Pt2Ni4Al5Ga (I4mm), far pair by DFT-LDA → average DOS within approximately ±0.4 eV of the Fermi level 0.404 states/eV per atom
AgBaMg2Si (I4mm, #107), point defect Si(Mg)^{0}, 25-atom supercell by r²SCAN → average DOS within approximately ±0.4 eV of the Fermi level 0.394 states/eV per atom
Al5NiTi (R3m, #160), point defect Si(Al) (site 5 of 5), 1 in every 20 substituted by optB86b-vdW → average DOS within approximately ±0.4 eV of the Fermi level 0.513 states/eV per atom
BaGePd3 (Imma, #74), point defect V(Pd)^{0} (site 2 of 2), 30-atom supercell by r²SCAN → average DOS within approximately ±0.4 eV of the Fermi level 0.399 states/eV per atom
C3Cu2S3 (P-1, #2) by DFT-LDA → average DOS within approximately ±0.4 eV of the Fermi level 0.230 states/eV per atom
BiMnPd6 (P4/mmm, #123), point defect Ni(Pd) (next to 2 Bi, 2 Mn and 8 Pd), 1 in every 24 substituted by HSE → average DOS within approximately ±0.4 eV of the Fermi level 0.362 states/eV per atom, spin polarization near EF -7.08 %, total magnetization of the cell 20.29 μ_B, largest on-site spin moment 4.503 μ_B
C5OTi6 (C2/m, #12) by HSE → average DOS within approximately ±0.4 eV of the Fermi level 0.212 states/eV per atom
CN3NbW3 (Cm, #8), point defect Sb(W) (next to 1 C and 5 N), 1 in every 9 substituted by r2SCAN+SOC → average DOS within approximately ±0.4 eV of the Fermi level 0.328 states/eV per atom
Cd6Ru (Fm-3m, #225) by HSE → average DOS within approximately ±0.4 eV of the Fermi level 0.349 states/eV per atom
Ca6O8Ru (Fm-3m, #225), point defect Fe(Ru), 1 in every 4 substituted by GGA-PBEsol → average DOS within approximately ±0.4 eV of the Fermi level 0.207 states/eV per atom, spin polarization near EF -86.95 %, total magnetization of the cell 12 μ_B, largest on-site spin moment 3.898 μ_B
Cu2SiTe4 (I-42m, #121), point defect I(Te), with 12.5% iodine by r2SCAN+D3(BJ)+SOC → average DOS within approximately ±0.4 eV of the Fermi level 0.544 states/eV per atom
MgZr3N (Cmcm), neutral Zr vacancy (15-fold site), 30-atom cell by GGA-PBEsol → average DOS within approximately ±0.4 eV of the Fermi level 0.720 states/eV per atom
NbO8Ti3 (Pmm2, #25) by OFR2 → average DOS within approximately ±0.4 eV of the Fermi level 0.488 states/eV per atom
AgAl7Ca2 (P4mm, #99), point defect V(Ag)^{0}, 40-atom supercell by GGA-PBEsol → average DOS within approximately ±0.4 eV of the Fermi level 0.289 states/eV per atom
CoRhTi (P2/c, #13) by GGA-PBEsol → average DOS within approximately ±0.4 eV of the Fermi level 0.956 states/eV per atom, spin polarization near EF -2.79 %
D022 Al3Nb, point defect La(Nb), 1 in every 9 substituted by GGA-PBEsol → average DOS within approximately ±0.4 eV of the Fermi level 0.238 states/eV per atom
AlNb2V3 (R-3m, #166) by r2SCAN+rVV10 → average DOS within approximately ±0.4 eV of the Fermi level 1.046 states/eV per atom
MoReS9TeW3 (Cm, #8) by r²SCAN → average DOS within approximately ±0.4 eV of the Fermi level 0.290 states/eV per atom, spin polarization near EF 13.51 %, largest on-site spin moment 0.587 μ_B
NbS3Se3W2 (P3m1, #156) by GFN1-xTB (tight binding) → average DOS within approximately ±0.4 eV of the Fermi level 0.345 states/eV per atom
AlNi4Si3Y2 (P-4m2, #115), point defect V(Si)^{0} (4-fold site), 30-atom supercell by r²SCAN → average DOS within approximately ±0.4 eV of the Fermi level 0.640 states/eV per atom
GeLa2Ni4Si3 (P-4m2, #115) by AM05 → average DOS within approximately ±0.4 eV of the Fermi level 0.647 states/eV per atom
AuIn8Pd6 (R-3, #148) by r²SCAN → average DOS within approximately ±0.4 eV of the Fermi level 0.336 states/eV per atom
Pt4Sr3Zn4 (I-42m, #121), point defect Pt(i)^{0}, 33-atom supercell by HSE → average DOS within approximately ±0.4 eV of the Fermi level 0.282 states/eV per atom
N3W2 (Cm, #8) by GGA-PBEsol (remark: doubtful: the average over energy may be far from the value at the Fermi level itself, and can even change the other way) → average DOS within approximately ±0.4 eV of the Fermi level 0.099 states/eV per atom